orthorhombic Ag$_2$Mg$_5$Pd [#55]; r2SCAN; interband part of Im ε(ω) at a photon energy of 3 eV 5.5; interband part of Im ε(ω) at a photon energy of 5 eV 2.0
monoclinic Ba$_2$O$_2$Sb$_2$Se$_3$ [#12]; r2SCAN+rVV10; computed volume deformation potential of the minimum direct band gap 0.45 eV; bulk modulus under hydrostatic loading 38.8 GPa